1. ZrNbMo2 (space group P2/m, no. 10): DFT (PBEsol) lattice constant a 2.876 Å, lattice constant b 4.445 Å, lattice constant c 5.399 Å, density 9.154 g/cm³, mean distance to the nearest neighbour 2.741 Å, β of the conventional cell 98.72 °